Computed values

[PET-OMat-S (machine-learned potential)] Sn2SbI (P3m1, #156): volume = 42 Å^3/atom
[r2SCAN meta-GGA] ScLaBiFeO6 (R3, #146), [0001] axis strained uniaxially by -1.5% (remark: not the ground state): largest local magnetic moment (spin contribution) = 3.860 μB, strain-induced change in total energy = 1.152 meV/atom, uniaxial stress (tension positive) = -1.945 GPa
[HSE06 hybrid DFT] Hf4S4Te3Se, atomically thin sheet, in the Ti4S4Te3Se lattice: theoretical bandgap energy = 0.0 eV
[DFT (PBE)] PbZnSe2 (R3m, #160), under 4.5 GPa: theoretical bandgap energy = 0.2 eV
[rev-vdW-DF2] tetratin triphosphide (R-3m, #166), [11-20] axis strained uniaxially by +0.75%: volume = 25 Å^3/atom
[DFT (PBEsol)] NbVSiGe (Pmm2, #25), under 10 GPa: density of states within about 0.2 eV of the Fermi energy = 0.457 states/eV per atom
[DFT (PBE)] Sr3In3Si2TaO14 (P321) (remark: doubtful: it includes the strain energy of another functional's geometry): formation enthalpy = -2.6 eV atom⁻¹
[DFT-LDA] cubic potassium hexachlorotellurate(IV) (Fm-3m, #225): lowest optical-branch frequency at the BZ center (negative for an imaginary mode) = -55.36 cm-1
[rev-vdW-DF2] LiZnSb (P4/nmm), +0.5% biaxial strain in the (100) plane (remark: doubtful): density of states within about 0.2 eV of the Fermi energy = 0.082 states/eV per atom
[HSEsol] WMoSTe3 (P3m1, #156), [11-20] axis strained uniaxially by -2%: theoretical bandgap energy = 0.9 eV
[DFT (PBEsol)] Mg2Zn3O5 (Imm2, #44): volume = 12 Å^3/atom
[DFT (PBEsol)] Rb2InCuCl6 (Fm-3m, #225), biaxially strained by -1.2% in the (001) plane: volume = 25 Å^3/atom
[DFT (PBEsol)] SbTe3 (R3m, #160), under 8 GPa: density of states within about 0.2 eV of the Fermi energy = 0.560 states/eV per atom, mean carrier speed at the Fermi energy = 9.176 10⁵ m/s
[HSEsol] VSn2S4Se2 (P3m1, #156): largest local magnetic moment (spin contribution) = 1.235 μB
[SevenNet-l3i5 (machine-learned potential)] ZrTi2V2N5 (Immm, #71), biaxially strained by +0.5% in the (001) plane: strain-induced change in total energy = 0.674 meV/atom, mean in-plane stress σ∥ (positive = tensile) = 2.167 GPa
[DFT (PBE)] Sc2InN3 (Immm, #71), [100] axis strained uniaxially by -3.6%: effective mass of electrons = 0.40 m_e
[PBE+D3(BJ)] cubic trilithium bismuthide (Fm-3m, #225), ε_biax = +2.4% in the (001) plane, all other strains zero: strain-induced change in total energy = 3.859 meV/atom, mean in-plane stress σ∥ (positive = tensile) = 1.617 GPa
[r2SCAN meta-GGA] V2H (I41/amd), -1% biaxial strain in the (001) plane (remark: doubtful): strain-induced change in total energy = 2.128 meV/atom
[DFT-LDA] Cd3Zn3S5Se (P3m1, #156) (remark: doubtful: it includes the strain energy of another functional's geometry): formation enthalpy = -0.7 eV atom⁻¹
[HSE06@PBE] Ga6S7 (P21/m, #11) (remark: doubtful: the step to a band edge, which was taken from another method's bands, may not hold here): theoretical smallest valence-to-conduction band gap at the same k-point = 0.603 eV
[DFT (PBE)] BaZrS2 (R-3m, #166): volume = 23 Å^3/atom
[PBEsol+D3] cubic spinel zinc indate: K0 = 155 GPa
[PET-OMAD-S (machine-learned potential)] SnHfGe2 (R3m, #160): formation enthalpy = -0.1 eV atom⁻¹
[r2SCAN meta-GGA] TaSi2C3 (I-4m2): density ρ = 6.483 g/cm³, mean NN distance = 1.936 angstrom, lattice parameter a = 3.176 angstrom, unit cell dimension c = 13.87 angstrom, ⟨dNN⟩ (Ta site, 4-fold coordination) = 2.074 angstrom